Simulation summary

| crystal | space group | case | theory | result |
|---|---|---|---|---|
| layered LiTiO2 | R-3m | Zn substituting for Li, 1 in 7 | PET-OMat-S (machine-learned potential) | substitution energy E_sub 3.33 eV |
| magnesium cadmium zinc oxide MgCd3Zn2O6 | P3m1 | neutral vacancy on the O sublattice (site 3 of 6), 36-atom cell, from the pure elements | r2SCAN | defect formation enthalpy ΔH_f 2.49 eV |
| SnSiO4 | Cmmm | - | SevenNet-0 (machine-learned potential) | atomic volume 10.2 A^3/atom |
| Zr-Ag compound Zr2Ag | I4/mmm | (0 0 1) facet, 11.9 Å film | EAM (force field) | E_surf 1.96 J m⁻² |